| compound | space group | theory | elastic Debye temperature [K] |
|---|---|---|---|
| NiCoNb | Cmcm, no. 63 | GGA-PBEsol | 439.0 |